{"formula": "RhAsS", "sg": "P2₁3, No. 198", "case": "(001) surface, 14.4 Å film", "xc": "PET-OMat-S (machine-learned potential)", "surface energy [J/m2]": 1.01}
{"formula": "ScAuAg", "sg": "I4mm", "case": "(110) surface, 12.4 Å film", "xc": "DFT-r2SCAN", "surface energy [J/m2]": 1.22}